Simulation summary

barium aluminum tantalate (Ba2AlTaO6) (P4/mmm, No. 123), +2% biaxial strain in the (001) plane, other dimensions held
functional: DFT (PBEsol)
remark: doubtful
mean high-frequency relative permittivity: 4.990

tungsten(IV) sulfide (WS2) (P63/mmc, No. 194), +1% biaxial strain in the (0001) plane
functional: DFT-LDA
mean high-frequency relative permittivity: 11.97
measured: unstrained WS2 (3R, R3m): electronic permittivity 19 (in the basal plane, 298 K, derived from reflectance at 0.83 um)

Zn2Cl3Br (P-6m2)
functional: DFT (PBEsol)
remark: doubtful
mean high-frequency relative permittivity: 4.128

GaN (P63/mmc)
functional: DFT-LDA
mean high-frequency relative permittivity: 8.467
long-wavelength index of refraction (isotropic average): 2.910
measured: GaN (hexagonal, P63mc): refractive index 2.4; GaN (wurtzite, P63mc): electronic permittivity 5.4

w-aluminium nitride, +1% uniaxial strain along [0001]
functional: DFT (PBE)
mean high-frequency relative permittivity: 4.490
measured: unstrained AlN (P63mc): electronic permittivity 4.6

VCoSi (F-43m, No. 216), +2% biaxial strain in the (001) plane
functional: DFT (PBEsol)
remark: doubtful
mean high-frequency relative permittivity: 28.31
long-wavelength index of refraction (isotropic average): 5.321

thallium arsenic selenide (Tl3AsSe3) (R3m, No. 160), +2% biaxial strain in the (10-10) plane
functional: r2SCAN meta-GGA
remark: doubtful
mean high-frequency relative permittivity: 9.314
long-wavelength index of refraction (isotropic average): 3.052
measured: unstrained Tl3AsSe3 (R3m): refractive index 3.15 (single crystal, at 3390 nm, light polarisation listed as perpendicular, [100] acoustic wave)

zinc blende magnesium selenide
functional: DFT-LDA
mean high-frequency relative permittivity: 4.816
long-wavelength index of refraction (isotropic average): 2.195
birefringence (ne − no): 0.000
measured: MgSe (rock salt, Fm-3m): electronic permittivity 5.9, refractive index 2.44 (at 589 nm)

ordered AlSb0.25As0.75 (P-43m, No. 215)
functional: PBEsol+D3(BJ)
remark: doubtful
mean high-frequency relative permittivity: 10.44
long-wavelength index of refraction (isotropic average): 3.232

ordered Mg0.25Zn0.75O (Amm2, No. 38), -1.2% uniaxial strain along [010]
functional: DFT (PBEsol)
remark: doubtful
mean high-frequency relative permittivity: 4.552
long-wavelength index of refraction (isotropic average): 2.134

ordered In0.5Al0.5N (P3m1, No. 156), +1% uniaxial strain along [0001]
functional: DFT (PBE)
remark: doubtful
mean high-frequency relative permittivity: 6.715

rubidium auride (RbAu) (Pm-3m, No. 221)
functional: r2SCAN meta-GGA
mean high-frequency relative permittivity: 4.985

tetragonal zirconium(IV) oxide
functional: DFT (PBEsol)
mean high-frequency relative permittivity: 5.588
long-wavelength index of refraction (isotropic average): 2.364
birefringence (ne − no): -0.130
measured: electronic permittivity 4.9 (tetragonal, orientation average); ZrO2 (phase not stated): size of the birefringence 0.07; ZrO2 (tetragonal, P42/nmc): refractive index 2.05 (film, visible region, approximate)

cesium hexabromotellurate(IV) (Cs2TeBr6) (Fm-3m, No. 225), on the lattice of Cs2TeI6
functional: DFT (PBEsol)
mean high-frequency relative permittivity: 3.324
long-wavelength index of refraction (isotropic average): 1.823
birefringence (ne − no): 0.000

GaBPSb (P3m1, No. 156)
functional: DFT-LDA
remark: doubtful
mean high-frequency relative permittivity: 11.22
long-wavelength index of refraction (isotropic average): 3.350

MgZn2O3 (I-4m2, No. 119), +1% biaxial strain in the (100) plane
functional: PBE+D3(BJ)
mean high-frequency relative permittivity: 4.120
long-wavelength index of refraction (isotropic average): 2.030